DFT results

Crystal & Space group & Case & Theory & Remark & Result \\
\hline
LaBeSbO & P4/nmm, #129 & - & MACE-MPA-0 (machine-learned potential) & doubtful: the cell is unstable against strain in DFT & bulk modulus B 77 GPa \\
Mg3Ag4In & R-3m, #166 & - & DFT-r2SCAN & - & unit-cell edge length a 4.693 angstrom; length of lattice vector c 23.06 angstrom; crystal density 7.013 g/cm3; mean distance to the closest neighbouring atom 2.839 angstrom; shortest In–X distance (X in the first shell) 2.890 angstrom; distance from indium to the furthest atom in its first coordination sphere 2.924 angstrom \\
In2Te3 & - & ultrathin sheet & DFT-PBE & - & E_vac − EF 5.38 eV \\
Sc2AuSn & F-43m, #216 & - & PET-MAD-S 1.6 (machine-learned potential) & - & volume 20.9 Å³ per atom \\
Li2TaNbO6 & R3, #146 & +2% biaxial strain in the (0001) plane & DFT-PBE & - & volume 11.2 Å³ per atom \\
SnSi7 & Amm2 & - & DFT-r2SCAN & - & crystal density 3.011 g/cm3; mean distance to the closest neighbouring atom 2.381 angstrom; unit-cell edge length a 3.939 angstrom; b 7.896 angstrom; length of lattice vector c 11.18 angstrom; average nearest-neighbor distance at the 4-coordinate Sn site 2.521 angstrom \\
Co2RuO4 & Imma & -2% uniaxial strain along [010] & CHGNet 0.3.0 (machine-learned potential) & - & volume 10.4 Å³ per atom \\
W2MoReS8 & P3m1, #156 & - & PBE+D3(BJ) & - & unit-cell edge length a 3.148 angstrom; length of lattice vector c 24.05 angstrom; crystal density 7.291 g/cm3; mean distance to the closest neighbouring atom 2.402 angstrom \\
Sb2Te2S & R3m & - & MACE-MPA-0+D3(BJ) (machine-learned potential) & - & ΔHf -0.19 eV per atom \\
TiSe2 & - & ultrathin sheet, -3% biaxial strain in its plane & PET-MAD-S 1.6 (machine-learned potential) & without LO-TO splitting & highest phonon wavenumber at q = 0 (without LO–TO splitting) 333 cm-1 \\
AgSbO3 & R-3, #148 & on the lattice of NaSbO3 & LAK & - & electron band mass 0.26 mₑ \\
HfVGeO6 & P3m1, #156 & at 10 GPa & DFT-PBE & - & net magnetization 0.11 μ_B/atom \\
Ti2Hf3Nb2C7 & Imm2, #44 & at 20 GPa & DFT-PBEsol & - & volume 10.5 Å³ per atom \\
Mn2FePtNi4 & Pmm2, #25 & - & DFT-r2SCAN & - & net magnetization 1.64 μ_B/atom \\
FeCo3 & Pmm2, #25 & -1% biaxial strain in the (010) plane & EAM (force field) & - & volume 11.0 Å³ per atom \\
lonsdaleite Ge & - & +1.5% biaxial strain in the (0001) plane & DFT-PBEsol & - & lowest q = 0 optical phonon frequency ν_opt (minus sign if imaginary) 50.69 cm-1 \\